Calculated properties

We ran DFT-HSE06 on the (110) FeNiZn₂ surface in P4/mmm, #123 (5.5 Å slab) and found that its density of states within about 0.2 eV of the Fermi energy is 0.251 states/eV per atom, its spin polarisation near the Fermi level is 29.82 % and its maximum atom-resolved spin moment is 3.057 μB.
When a Zn-on-Ga substitution in CaRh₃Ga₂ in P6/mmm, #191 (1 in every 12 substituted) is calculated with DFT-r2SCAN, the substitution energy E_sub is 0.92 eV.
We ran TASK on a P-on-Te substitution in β-tellurium trioxide (1 in every 8 substituted) and found that its total spin moment ms of the cell is 0.999 μB and its maximum atom-resolved spin moment is 0.152 μB.
We ran DFT-PBEsol on the (0001) copper diselenide surface in P6₃/mmc, #194 (9.7 Å slab) and found that its surface energy γ is 0.61 J m-2.
We ran DFT-r2SCAN on IrPd5 in P-6m2 and found that its density of states within about 0.2 eV of the Fermi energy is 1.918 states/eV per atom.
We ran DFT-PBEsol on the (001) ordered In₀.₆Ga₀.₄Te surface in I4/mmm, #139 (15.0 Å slab) and found that its surface energy γ is 0.29 J m-2.
When MgPt₂Ga in I4/mmm, #139 is calculated with DFT-r2SCAN, the lattice parameter a is 4.056 Å and the length of lattice vector c is 7.261 Å.
When a neutral missing Ru atom in Zr₅Ru in P4/mmm, #123 (24-atom supercell) is calculated with DFT-HSE06 (remark: doubtful: the average over energy may be far from the value at the Fermi level itself, and can even change the other way), the density of states within about 0.4 eV of the Fermi energy is 0.910 states/eV per atom.
We ran DFT-PBEsol on the (010) NbCo₂B₂ surface in Cmc2₁, #36 (19.0 Å slab) and found that its calculated band gap is 0.00 eV.
When Cu substituting for Pd (site 3 of 3) in Sr2Pd4Ge3Si in P-4m2 (1 in 16) is calculated with DFT-HSE06, the density of states within about 0.4 eV of the Fermi energy is 0.377 states/eV per atom.
When Sc substituting for Bi in MgBi2O6 in P42/mnm (1 in 8) is calculated with DFT-PBEsol (remark: doubtful: the moment doesn't fit the electron count, so bands are partly filled on this k-mesh), the calculated ε(lowest unoccupied) − ε(highest occupied) is 0.000 eV.
When the (010) VMo₃ surface in Immm, #71 (4.4 Å slab) is calculated with DFT-r2SCAN, the surface energy γ is 3.01 J m-2.
We ran HISS on Se₂F in P1, #1 and found that its calculated widest DOS gap near the Fermi level EF is 2.258 eV and its calculated ε(lowest unoccupied) − ε(highest occupied) is 2.258 eV.
When Li₂ZnSiS₄ in C2, #5 is calculated with DFT-HSE06, the calculated band gap is 4.43 eV. Experimentally, Li2ZnSiS4 (orthorhombic) has a band gap of 3.9 eV.
We ran PET-OMAD-S (machine-learned potential) on a neutral B interstitial in trititanium aluminide in I4/mmm, #139 (36-atom host supercell, Ti-rich regime) and found that its formation energy E_f is -0.05 eV.
When a neutral Y self-interstitial in Y₂PTe in R3̄m, #166 (28-atom supercell, elemental reference states) is calculated with DFT-r2SCAN, the formation energy E_f is 5.01 eV.
We ran PET-OMat-S (machine-learned potential) on IrBiP in P21/c (remark: without LO-TO splitting) and found that its maximum zone-center phonon frequency (no LO-TO splitting) is 452 1/cm.
When Al₂PBi in I4̄2d, #122 is calculated with PET-MAD-S 1.6 (machine-learned potential), the elastic stiffness c44 is 44.22 GPa, the Poisson's ratio (Hill) is 0.263, the aggregate compressional wave velocity VP is 4.691 km s⁻¹, the polycrystalline transverse sound velocity is 2.660 km s⁻¹ and the elastic-constant Debye temperature TD is 298.5 K.
When Fe₄Co₄Pt in Imm2, #44 is calculated with DFT-PBEsol, the density of states within about 0.4 eV of the Fermi energy is 1.165 states/eV per atom, the spin polarisation near the Fermi level is -33.14 % and the maximum atom-resolved spin moment is 2.671 μB.
We ran MACE-MPA-0+D3(BJ) (machine-learned potential) on a neutral missing In atom in AuInTe₂ in Pbcn, #60 (32-atom supercell, elemental reference states) and found that its formation energy E_f is 2.29 eV.
We ran PET-MAD-S 1.6 (machine-learned potential) on the (100) Ca₂Pd₂Ga surface in C2/c, #15 (14.3 Å slab) and found that its surface energy γ is 0.93 J m-2.
We ran DFT-PBEsol on a neutral Y antisite on the Ag site in Y₅Pt₂Ag in I4/mcm, #140 (32-atom supercell) (remark: doubtful: it relaxed to a cell whose proportions differ from the given one's by over 8%) and found that its density of states within about 0.4 eV of the Fermi energy is 1.047 states/eV per atom.
When the (101) NbIr surface in P4/mmm, #123 (4.6 Å slab) is calculated with MS-B86bl (remark: doubtful: it includes the strain energy of another functional's geometry), the surface energy γ is 2.30 J m-2.
When YNiCuZn in R3m, #160 is calculated with DFT-r2SCAN, the lattice parameter a is 4.153 Å and the length of lattice vector c is 13.55 Å.
We ran PBEsol+SOC on the (100) surface of TaCoNi in I4mm (4.7 Å film) and found that its workfunction is 4.38 eV.
When a freestanding sheet of Bi₅SbSe₂Te₇ in Cm, #8 (2 layers thick) is calculated with r²SCAN+D3(BJ), the cleaving energy is 0.31 J m-2.
We ran DFT-r2SCAN on the (010) surface of CoNi3Al3 in Imm2 (8.8 Å film) and found that its surface energy γ is 2.10 J m-2.
We ran SevenNet-0 (machine-learned potential) on Hf₂PtGe₂ in C2/m, #12 (remark: without LO-TO splitting) and found that its maximum zone-center phonon frequency (no LO-TO splitting) is 255 1/cm.
When a (001) film of SrCo4Ge6 (about 8 Å thick (on the ordered crystal's own axes)) is calculated with vdW-DF-cx (remark: doubtful: the gap is so narrow that the bands may be crossed or inverted), the calculated Eg (direct) is 0.103 eV.
When the (010) surface of Li5ReN4 in Pmmn (13.4 Å film) is calculated with DFT-HSE06, the calculated band gap is 3.37 eV.
When Pd₃AuSb₈ in R3̄, #148 is calculated with optB88-vdW, the density of states within about 0.4 eV of the Fermi energy is 0.357 states/eV per atom.
When Ta₃W₅ in R32, #155 is calculated with revTPSS (remark: doubtful: it includes the strain energy of another functional's geometry), the ΔE_mix vs. Pm3̄n W and Pm3̄n Ta is -24.32 meV per atom.